DFT results

Within DD-PBE0 on HSE06 geometries, the Va(O)–Al(Ti) center in rutile titanium dioxide [#136] (charge +2, spin 1/2, about C1 symmetry, nucleus: Ti with 6 O at 1.80 to 2.20 Å, 2.2 Å from the atom with the most spin) is found to have an isotropic ⁴⁷Ti hyperfine coupling a of 2.13 MHz, an axial ⁴⁷Ti hyperfine coupling b (A∥ = a + 2b) of 0.15 MHz, a quadrupole coupling eQVzz/h of ⁴⁷Ti of 19.4 MHz and a net spin on the atom (in its Voronoi cell) of -0.013 electrons.